DFT results

TaHF₃ + H⁺ + 2e⁻ channel in the electron ionization of gas-phase TaH₂F₃
functional: ωB97M-V//ωB97X-D3(BJ)
remark: not checked against measurements
thermochemical reaction threshold ΔE(0 K): 16.23 eV

gas-phase dissociative ionization e⁻ + BCl2(OSiMe3) → BCl2⁺ + OSiMe3 + 2 e⁻
functional: PBE0-D3(BJ)//ωB97X-D3(BJ)
remark: not checked against measurements
thermochemical reaction threshold ΔE(0 K): 13.74 eV

the gas-phase dissociative ionization e⁻ + MoOCl(NMe2) → MoOCl + NMe2⁺ + 2 e⁻
functional: PBE0-D3(BJ)//ωB97X-D3(BJ)
remark: not checked against measurements; a ground state's spin is unsure; the ion is taken intact, though it has a lower isomer
thermochemical reaction threshold ΔE(0 K): 11.96 eV

reaction MoO₂Cl₂(g) + e⁻ → MoO₂Cl⁻(g) + Cl(g)
functional: PBE0-D3(BJ)//ωB97X-D3(BJ)
remark: not checked against measurements; a ground state's spin is unsure
thermochemical reaction threshold ΔE(0 K): 1.74 eV

gas-phase dissociative ionization e⁻ + ReO(OMe) → Re(OMe)⁺ + O + 2 e⁻
functional: ωB97M-V//ωB97X-D3(BJ)
remark: not checked against measurements
thermochemical reaction threshold ΔE(0 K): 14.34 eV

gas-phase dissociative electron attachment e⁻ + CoCp(CNMe) → Co(CNMe)⁻ + Cp, CNMe: methyl isocyanide
functional: r2SCAN-D4//ωB97X-D3(BJ)
remark: not checked against measurements; the double hybrid and the other functionals disagree; a ground state's spin is unsure
thermochemical reaction threshold ΔE(0 K): 3.23 eV

gas-phase dissociative ionization e⁻ + FeCpH(CO)2 → FeH(CO)2 + Cp⁺ + 2 e⁻
functional: PBE0-D3(BJ)//ωB97X-D3(BJ)
remark: not checked against measurements; the double hybrid and the other functionals disagree; a ground state's spin is unsure
thermochemical reaction threshold ΔE(0 K): 12.16 eV

the gas-phase ion-pair formation e⁻ + Ga(vinyl) → Ga⁺ + C2H3⁻ + e⁻
functional: PBE0-D3(BJ)//ωB97X-D3(BJ)
remark: not checked against measurements
thermochemical reaction threshold ΔE(0 K): 8.47 eV

reaction InCl₃(AsH₃)(g) + e⁻ → InCl₂(AsH₃)⁻(g) + Cl(g)
functional: CCSD(T)//ωB97X-D3(BJ)
remark: not checked against measurements
thermochemical reaction threshold ΔE(0 K): 0.73 eV

fragmentation of an isolated Ge(OH)₂ molecule into Ge(OH)⁻ and OH upon electron attachment
functional: ωB97M-V//ωB97X-D3(BJ)
remark: not checked against measurements
thermochemical reaction threshold ΔE(0 K): 3.98 eV

gas-phase ion-pair formation e⁻ + TaCl4(OEt) → TaCl3(OEt)⁺ + Cl⁻ + e⁻
functional: r2SCAN-D4//ωB97X-D3(BJ)
remark: not checked against measurements
thermochemical reaction threshold ΔE(0 K): 6.67 eV

the gas-phase dissociative electron attachment e⁻ + AlH2(hmds) → AlH2 + hmds⁻, hmds: bis(trimethylsilyl)amido
functional: PBE0-D3(BJ)//ωB97X-D3(BJ)
remark: not checked against measurements
thermochemical reaction threshold ΔE(0 K): 2.14 eV